| crystal | symmetry | system | theory | result |
|---|---|---|---|---|
| indium aluminum sulfide InAlS3 | P6_1 | - | hybrid DFT (HSE06) | lattice thermal conductivity along the a axis at 300 K from the Boltzmann transport equation with HSE06 3.50 W/(m·K); lattice thermal conductivity along the b axis at 300 K from the Boltzmann transport equation with HSE06 3.50 W/(m·K); HSE06 lattice thermal conductivity κ_lat in the c direction at 300 K from the phonon Boltzmann equation 4.50 W/(m·K); HSE06 BTE mean free path Λ_50 at 50% thermal conductivity accumulation at 300 K 158.1 nm; average lattice thermal conductivity without isotope scattering at 300 K from the Boltzmann transport equation using HSE06 3.85 W/(m·K); τ_4ph⁻¹/τ_tot⁻¹ for heat-carrying phonons at T = 300 K (HSE06, Boltzmann equation) 8.3 % |
| double perovskite Ba2MgWO6 | - | temperature: 300 | Boltzmann equation in the hybrid HSE06 | HSE06-BTE ⟨κ_l⟩ at 300 K 6.59 W/(m·K); min. principal κ_L (300 K, BTE, HSE06) 6.59 W/(m·K); max-to-min anisotropy ratio of the phonon thermal conductivity at 300 K from HSE06 BTE calculations 1.00; mean relative phonon linewidth at 300 K (BTE, HSE06) 1.83 %; off-diagonal share of the lattice thermal conductivity at 300 K in an HSE06 BTE calculation 5.20 % |